Computed values

## Ga2Se5 [C2/m]
HSE06 with spin-orbit coupling results
theoretical band gap Eg: 1.83 eV

## CuAl5Te8 [P-42m]
DFT-HSE06 results
theoretical band gap Eg: 1.61 eV

## BaHgSn [P63/mmc]
DFT-PBEsol results
theoretical band gap Eg: 0.00 eV

## orthorhombic Cu₂HgSiSe₄ [Pmn2₁]
DFT-HSE06 results
theoretical band gap Eg: 1.05 eV

## tetragonal Cd₂AsBr [I4̄2d]
DFT-HSE06 results
theoretical band gap Eg: 1.38 eV

## monoclinic Ta₅Rh [C2/m]
r2SCAN+rVV10 results
theoretical band gap Eg: 0.00 eV

## hexagonal Mn₃Ge
DFT-r2SCAN results
theoretical band gap Eg: 0.00 eV
measured: Mn3Ge (phase not stated): band gap 0 eV (a metal, no gap)

## orthorhombic Ba₂Sn₂Bi [Immm]
r2SCAN+rVV10 results
theoretical band gap Eg: 0.00 eV

## orthorhombic LaYO₃ [Ibca]
DFT-HSE06 results
theoretical band gap Eg: 5.24 eV

## hexagonal Gd₂Ni₂Cl [P6₃/mmc]
DFT-HSE06 results
theoretical band gap Eg: 0.00 eV

## hexagonal RbMg(CO₃)F [P6̄2m]
DFT-HSE06 results
theoretical band gap Eg: 6.78 eV

## beta-CdC₂O₄
DFT-HSE06 results
theoretical band gap Eg: 5.13 eV